ThSbTe (P4/nmm), neutral Sb vacancy, 24-atom cell, from the pure elements / PBEsol (remark: doubtful) / ΔE_f 1.49 eV